Calculated properties

compound	symmetry	functional	volume per atom [Å^3/atom]
VNaN₂	Fd3̄m	r2SCAN	17.1